compound  symmetry  system  functional  remark  result  measured
MgGeP2  I-42d  +3% biaxial strain in the (001) plane  HSE12  -  computed smallest direct gap 2.055 eV; median energy of the optical transitions 5.243 eV  unstrained MgGeP2 (sphalerite, F-43m): band gap = 2.0 eV
HfO2  P42/nmc  -  mTASK  -  computed smallest direct gap 6.380 eV  HfO2 (phase not stated): smallest direct gap = 5.9 eV
rhombohedral LaOF  R-3m  -  r²SCAN+D3(BJ)  -  computed smallest direct gap 4.698 eV  -
trigonal As2 Ga2 In1 P1  #156  -  HSE06  -  computed smallest direct gap 0.982 eV  -
tetragonal Mg1 O3 Sn1  #99  -  HSE06  -  computed smallest direct gap 2.983 eV  -
baddeleyite TiO₂  -  +2% uniaxial strain along [010]  mBEEF  -  computed smallest direct gap 2.872 eV  unstrained TiO2 (anatase, I41/amd): smallest direct gap = 3.5 eV
monoclinic Al1 Ga1 In1 Sb3  #8  -3% uniaxial strain along [001]  HSE06  doubtful: the k-mesh, or the interpolation on it, may be too coarse  computed smallest direct gap 0.978 eV  -
rhombohedral Mg2 Pb2 S3 Se1  #160  -  GW (G0W0 from r²SCAN)  -  computed smallest direct gap 1.936 eV  -